Computed values

Calculations on Sr13Al6Si8O (C2/m) with DFT (r2SCAN) yield an elastic constant (C11) of 84.3 GPa, an elastic constant (C12) of 23.3 GPa, an elastic constant (C13) of 26.1 GPa, an elastic constant (C22) of 84.2 GPa, an elastic constant (C23) of 21.1 GPa and an elastic constant (C33) of 90.0 GPa.
With DFT (r2SCAN), we obtain for ZnBe2Se3 (Cc) an elastic constant (C46) of -12.5 GPa.
Calculations on Ca2SnO2S2 (C2/m) with DFT (r2SCAN) yield an elastic constant (C44) of 23.1 GPa, an elastic constant (C55) of 45.0 GPa, an elastic constant (C66) of 17.4 GPa, an elastic constant (C15) of -16.1 GPa, an elastic constant (C25) of -1.2 GPa and an elastic constant (C35) of 0.9 GPa.
Calculations on Rb2PdBrCl3 (Amm2) with r2SCAN+rVV10 yield an elastic constant (C44) of 11.2 GPa, an elastic constant (C55) of 10.3 GPa and an elastic constant (C66) of 10.0 GPa.
Calculations on RhAu2Zn8 (C2/m) with DFT (r2SCAN) yield an elastic constant (C11) of 100 GPa, an elastic constant (C12) of 79.0 GPa, an elastic constant (C13) of 109 GPa, an elastic constant (C22) of 173 GPa, an elastic constant (C23) of 71.4 GPa and an elastic constant (C33) of 147 GPa.
With r2SCAN+U, we obtain for NiSbAsO6 (P-31c) an elastic constant (C11) of 359 GPa, an elastic constant (C12) of 161 GPa, an elastic constant (C13) of 76.6 GPa, an elastic constant (C33) of 199 GPa, an elastic constant (C44) of 65.0 GPa and an elastic constant (C15) of -6.1 GPa.
With r2SCAN+rVV10, we obtain for SrCaMgSbAs (Cmc21) an elastic constant (C11) of 88.2 GPa, an elastic constant (C12) of 24.4 GPa, an elastic constant (C13) of 31.3 GPa, an elastic constant (C22) of 67.9 GPa, an elastic constant (C23) of 24.1 GPa and an elastic constant (C33) of 72.0 GPa.
With r2SCAN+U, we obtain for Ba3CrTi2O9 (C2/m) an elastic constant (C46) of -16.4 GPa.
Calculations on NbVC2 (R-3m) with DFT (r2SCAN) yield an elastic constant (C11) of 548 GPa, an elastic constant (C12) of 134 GPa, an elastic constant (C13) of 155 GPa, an elastic constant (C33) of 559 GPa, an elastic constant (C44) of 232 GPa and an elastic constant (C14) of 20.5 GPa.
With r2SCAN+rVV10, we obtain for Y3CoBi (P21/m) an elastic constant (C46) of -0.7 GPa.
Calculations on Pd6GaSn2 (P-62m) with DFT (r2SCAN) yield an elastic constant (C11) of 214 GPa, an elastic constant (C12) of 134 GPa, an elastic constant (C13) of 139 GPa, an elastic constant (C33) of 137 GPa and an elastic constant (C44) of 61.5 GPa.
With r2SCAN+U, we obtain for double perovskite Sr2NiIrO6 (P21/c) an elastic constant (C46) of -2.6 GPa.
Calculations on Ru2GeSb (Pmc21) with DFT (r2SCAN) yield an elastic constant (C44) of 75.6 GPa, an elastic constant (C55) of 120 GPa and an elastic constant (C66) of 87.9 GPa.
With DFT (r2SCAN), we obtain for YAu6Si2 (P4/mmm) an elastic constant (C11) of 168 GPa, an elastic constant (C12) of 88.6 GPa, an elastic constant (C13) of 132 GPa, an elastic constant (C33) of 172 GPa, an elastic constant (C44) of 37.1 GPa and an elastic constant (C66) of 13.7 GPa.
With r2SCAN+U, we obtain for ZrV2O6 (Cm) an elastic constant (C11) of 306 GPa, an elastic constant (C12) of 96.8 GPa, an elastic constant (C13) of 130 GPa, an elastic constant (C22) of 305 GPa, an elastic constant (C23) of 108 GPa and an elastic constant (C33) of 248 GPa.
Calculations on YTaC2 (R-3m) with DFT (r2SCAN) yield an elastic constant (C11) of 434 GPa, an elastic constant (C12) of 103 GPa, an elastic constant (C13) of 117 GPa, an elastic constant (C33) of 445 GPa, an elastic constant (C44) of 170 GPa and an elastic constant (C14) of 20.4 GPa.